PET-OMAD-S (machine-learned potential) predicts that orthorhombic SnSi2Ge3 in Imm2 has a Debye temperature from elastic wave velocities of 314.2 K. PBEsol gives tetragonal MoPd3 in I4/mmm a Debye temperature from elastic wave velocities of 406.5 K. PET-OMAD-S (machine-learned potential) predicts that orthorhombic GeSi5C6 in C222 has a Debye temperature from elastic wave velocities of 1001 K. HSE06 predicts that orthorhombic PdSbAs in Pmn21 has a Debye temperature from elastic wave velocities of 274.0 K. PBEsol predicts that orthorhombic BaCaPd2O6 in Amm2 has a Debye temperature from elastic wave velocities of 445.0 K. SevenNet-0 (machine-learned potential) predicts that triclinic Pb2HfZrO6 in P1 has a Debye temperature from elastic wave velocities of 333.5 K. HSE06 gives trigonal CsNaZn2Sb2 in P-3m1 a Debye temperature from elastic wave velocities of 208.4 K. PBEsol gives rhombohedral KMg2Cd2P3 in R-3m a Debye temperature from elastic wave velocities of 323.6 K.